1. MgCd4Se2Te3 in R3m: MACE-MPA-0 (machine-learned potential) formation energy -0.6 eV per atom
2. CaCu2Sn2 in P4/nmm: SevenNet-0 (machine-learned potential) (remark: without LO-TO splitting) highest zone-center phonon 193 cm⁻¹
3. TaTi5Fe4Cu2 in I4/mmm: DFT-PBEsol volume 13 Å³ per atom
4. trigonal MnRu2 in P-3m1, keeping the Fe2Mn lattice: hybrid DFT (HSE06) magnetic moment 1.1 μB per atom